Simulation summary

| formula | space group | system | method | remark | result |
|---|---|---|---|---|---|
| CoNiFeCu | Pmm2 | +3% biaxial strain in the (001) plane | EAM (force field) | - | E(ε) − E(0) 13.57 meV/atom; average of the two in-plane principal stresses (tension taken as positive) 6.024 GPa |
| Ir1 Li4 O4 | I4/m | - | HSE06 | not the ground state; doubtful | orientationally averaged effective hole mass (harmonic average) 0.869 m_0 |
| Al1 Cd2 Cu1 Te4 | I-42m | - | GAM | - | orientationally averaged effective hole mass (harmonic average) 0.207 m_0; G_VRH 15.99 GPa; aggregate Young's modulus Y (VRH) 41.23 GPa; elastic tensor component C11 46.38 GPa; elastic tensor component C12 24.42 GPa |
| C1 Mn2 Si2 Ti2 | I4/mmm | on the lattice of Mn2Zr2CSi2 | PBEsol | - | mean nearest-neighbour (NN) spacing 2.173 angstrom; d_avg (Ti site to first-shell neighbours) 2.231 angstrom |
| Bi2 O6 Ru1 Sc1 | P4/mmm | on the lattice of Bi2RuFeO6 | r2SCAN | - | mean nearest-neighbour (NN) spacing 2.105 angstrom; mean bond length between the Sc site and its 6 nearest neighbours 1.995 angstrom |
| Al1 Ga2 In1 P1 Sb3 | P1 | P1 order with 50% unlike pairs | PBEsol | - | calculated density 5.045 g/cm³; mean nearest-neighbour (NN) spacing 2.540 angstrom; lattice parameter along the a axis 8.575 angstrom; unit-cell parameter b 8.592 angstrom; c-axis length 11.32 angstrom |
| wurtzite GeC | P63mc | -1.5% biaxial strain in the (0001) plane | PBEsol | - | lattice parameter along the a axis 3.169 angstrom; c-axis length 5.312 angstrom; calculated density 6.084 g/cm³; mean nearest-neighbour (NN) spacing 1.951 angstrom; min. C–1NN distance 1.951 angstrom; longest C bond length in the first coordination shell 1.979 angstrom |
| NiAu | R-3m | - | r2SCAN | - | mean nearest-neighbour (NN) spacing 2.667 angstrom; c-axis length 12.76 angstrom |